DFT results

1. HgZnSeTe in C2, P1 order with 50% unlike pairs: MACE-MPA-0+D3(BJ) (machine-learned potential) transverse speed of sound in a polycrystal 1.497 km/s, elastic Debye temperature 163.8 K